First-principles data

DFT (r2SCAN) run on Sn2BiNbO6, nanosheet, ε_biax = +3.2% in plane finished: electron affinity = 2.88 eV
DFT (PBE) run on MgCdGa4O8 (space group F-43m), biaxial ε∥ = -1%, (001) plane finished: energy relative to the unstrained cell = 1.265 meV/atom, mean in-plane stress, positive in tension = -1.667 GPa
DFT (PBEsol) run on TaTiSi2 (space group R-3m), biaxial ε∥ = -1%, (0001) plane finished: strain normal to the (0001) plane = 1.561 %
DFT (PBEsol) run on ScGaAl2N4 (space group P3m1), biaxial ε∥ = -1.5%, (0001) plane finished: volume = 11.4 Å³ per atom
DFT (r2SCAN) run on LaTaO4 (space group P2/c) finished: lowest optical phonon at the zone centre (negative if imaginary) = 101.7 cm⁻¹
DFT (PBE) run on SrTi2ZrO6 (space group P4/mmm), at 8 GPa finished: lattice constant a = 3.852 Å, lattice constant c = 7.636 Å, density = 5.432 g/cm³, mean distance to the nearest neighbour = 2.058 Å, shortest distance from Sr to its first shell of neighbours = 2.724 Å, longest distance from Sr to its first shell of neighbours = 2.851 Å
optB88-vdW run on HfSn3S5Se3 (space group Pm) finished: volume = 24.7 Å³ per atom
DFT (PBEsol) run on Si3Sb4 (space group P6_3) finished: formation energy = 0.37 eV per atom